A Hg-on-Zn substitution (Hg(Zn)) in Mg-Rh-Zn-Ga compound MgRh₄ZnGa₂ [P4/mmm] (site fraction 1/4) was studied in MACE-MPA-0 (machine-learned potential), where its substitutional energy equals 1.83 eV.